Simulation summary

1. Ga2LiRu (No. 225): DFT-HSE06 (remark: not checked against measurements) total Fermi surface area, summed over both spins 35.1 Å⁻², mean Fermi velocity v_F 9.29 ×10⁵ m/s, electronic density of states at the Fermi energy, N(E_F) 0.337 states/(eV atom)
2. half-Heusler CuMgSn: DFT-HSE06 (remark: not checked against measurements) total Fermi surface area, summed over both spins 28.6 Å⁻², mean Fermi velocity v_F 12.3 ×10⁵ m/s, electronic density of states at the Fermi energy, N(E_F) 0.294 states/(eV atom)
3. half-Heusler MgNiSb (No. 216): LAK (remark: not checked against measurements) total Fermi surface area, summed over both spins 29.1 Å⁻², mean Fermi velocity v_F 7.47 ×10⁵ m/s, electronic density of states at the Fermi energy, N(E_F) 0.467 states/(eV atom)
4. tungsten aluminum boride MAB phase: r2SCAN + SOC (remark: not checked against measurements) total Fermi surface area, summed over both spins 11.9 Å⁻², mean Fermi velocity v_F 5.29 ×10⁵ m/s, electronic density of states at the Fermi energy, N(E_F) 0.181 states/(eV atom)
5. dizirconium silicide (Zr2Si) (No. 140): DFT-PBEsol (remark: not checked against measurements) total Fermi surface area, summed over both spins 16.9 Å⁻², mean Fermi velocity v_F 4.71 ×10⁵ m/s, electronic density of states at the Fermi energy, N(E_F) 0.481 states/(eV atom)
6. LaOs2Si2 (No. 139): r2SCAN + SOC (remark: not checked against measurements) total Fermi surface area, summed over both spins 18.8 Å⁻², mean Fermi velocity v_F 5.43 ×10⁵ m/s, electronic density of states at the Fermi energy, N(E_F) 0.427 states/(eV atom)
7. D88 pentatitanium trisilicide: DFT-HSE06 (remark: not checked against measurements; this method has a lower state, which isn't used) total Fermi surface area, summed over both spins 12.9 Å⁻², mean Fermi velocity v_F 3.90 ×10⁵ m/s, electronic density of states at the Fermi energy, N(E_F) 0.323 states/(eV atom)
8. CrB-type calcium monosilicide: LAK (remark: not checked against measurements) total Fermi surface area, summed over both spins 8.62 Å⁻², mean Fermi velocity v_F 4.61 ×10⁵ m/s, electronic density of states at the Fermi energy, N(E_F) 0.316 states/(eV atom)
9. MgCu2 (Fd-3m): DFT-r2SCAN (remark: not checked against measurements) total Fermi surface area, summed over both spins 38.2 Å⁻², mean Fermi velocity v_F 9.77 ×10⁵ m/s, electronic density of states at the Fermi energy, N(E_F) 0.373 states/(eV atom)
10. Co2HfSi2 (No. 139): DFT-HSE06 (remark: not checked against measurements; this method has a lower state, which isn't used) total Fermi surface area, summed over both spins 22.4 Å⁻², mean Fermi velocity v_F 6.82 ×10⁵ m/s, electronic density of states at the Fermi energy, N(E_F) 0.285 states/(eV atom)
11. theta-CuGa2 (P4/mmm): LAK (remark: not checked against measurements) total Fermi surface area, summed over both spins 29.2 Å⁻², mean Fermi velocity v_F 12.8 ×10⁵ m/s, electronic density of states at the Fermi energy, N(E_F) 0.225 states/(eV atom)
12. LiIrAl2 (Fm-3m): TASK (remark: not checked against measurements) total Fermi surface area, summed over both spins 36.1 Å⁻², mean Fermi velocity v_F 9.63 ×10⁵ m/s, electronic density of states at the Fermi energy, N(E_F) 0.348 states/(eV atom)